Computed values

brucite-type H2CoO2, 2D slab, N = 2 layers by rev-vdW-DF2 -> cleaving energy 0.5 J/m²
Sn2SSe3 [Cm, #8], 2D slab, N = 2 layers by HSE06+D3 -> cleaving energy 0.2 J/m²
ScIBr [P2_1/m, #11], 2D slab, N = 2 layers by rVV10 -> cleaving energy 0.3 J/m²
NbSeTe [R3m, #160], 2D slab, 1 layer thick by DFT-LDA -> cleaving energy 0.4 J/m²